r2SCAN+D3(BJ)-ATM+SOC run on InGaSTe (space group R3m), sheet, 2 layers finished: electron effective mass = 0.19 m_e
rVV10 run on ScSeCl (space group Pmmn), 2D form, 2L finished: electron effective mass = 2.87 m_e
r2SCAN+D3(BJ) run on Hf2SnSSe5 (space group Cm) finished: electron effective mass = 0.43 m_e
DFT-r2SCAN run on Pb2SSe, 2D form finished: electron effective mass = 0.17 m_e
AM05 run on KRbCd2F6 (space group Fm-3m) finished: electron effective mass = 0.44 m_e
DFT-r2SCAN run on Al3PAs2 (space group C2) finished: electron effective mass = 0.30 m_e
DFT-PBEsol run on Rb3Na6SbAs2O12 (space group I222) finished: electron effective mass = 0.50 m_e
DFT-r2SCAN run on LiAg3Lu4Te8 (space group P-3m1) finished: electron effective mass = 0.50 m_e
LAK run on SnSSe (space group P63mc), sheet, 4 layers finished: electron effective mass = 0.35 m_e
GLLB-SC run on Zn3STe2 (space group Cc) finished: electron effective mass = 0.12 m_e
MS-PBEl run on Sn3S4Se2 (space group R3) finished: electron effective mass = 0.44 m_e
mBJ run on 9R-barium metagermanate finished: electron effective mass = 0.41 m_e
DFT-r2SCAN run on PbF3 (space group Fm-3m) finished: electron effective mass = 0.47 m_e
DFT-r2SCAN run on ZnHg3S2Se2 (space group C2) (remark: doubtful: the gap is so narrow that the bands may be inverted) finished: electron effective mass = 0.03 m_e
WC run on Pb5SSe2Te2 (space group C2/m) (remark: doubtful) finished: electron effective mass = 0.14 m_e
r2SCAN+D3(BJ) run on InGaSe2 (space group C2/m), 2D form, 2L finished: electron effective mass = 0.16 m_e
DFT-r2SCAN run on LiBa2Sr2Bi3O12 (space group Fmmm) finished: electron effective mass = 0.32 m_e
DFT-r2SCAN run on Cs2CuMnI3Cl3 (space group Fmm2) finished: electron effective mass = 0.99 m_e
MVS run on Lu2VBiO8 (space group I-4) (remark: doubtful) finished: electron effective mass = 3.78 m_e
DFT-PBEsol run on Ga2SeS4 (space group I4/m) finished: electron effective mass = 0.27 m_e
DFT-r2SCAN run on K3RbNa2Ir2Br12 (space group Cm) (remark: doubtful) finished: electron effective mass = 0.93 m_e
MS-PBEl run on InAl3As2Sb2 (space group R3m) finished: electron effective mass = 0.09 m_e
PBEsol+D3 run on NaSbSeS (space group P2/m) finished: electron effective mass = 0.20 m_e
optPBE-vdW run on Sr2HfS4 (space group Pbam) finished: electron effective mass = 0.58 m_e
DFT (LDA) run on Mg2Cd2S3Se (space group Cm) finished: electron effective mass = 0.16 m_e
rVV10 run on CaTlBr3 (space group P2_1/m), 2D form, 2L finished: electron effective mass = 0.77 m_e
DFT-HSE06 run on Be2CuGaSe4 (space group I-42m) (remark: doubtful) finished: electron effective mass = 0.40 m_e
HISS run on Rb2SrSn2Se4 (space group C2/m) finished: electron effective mass = 0.33 m_e
rVV10 run on silicon(IV) selenide (space group P-4m2), 2D form, 3L finished: electron effective mass = 0.19 m_e
DFT-HSE06 run on AgHg2GaSe2S2 (space group Fmm2) finished: electron effective mass = 0.09 m_e
AM05 run on scandium sesquitelluride (space group R-3c) (remark: doubtful) finished: electron effective mass = 0.23 m_e
rVV10 run on stannic sulfide (space group R-3m), 2D form, 3L finished: electron effective mass = 0.50 m_e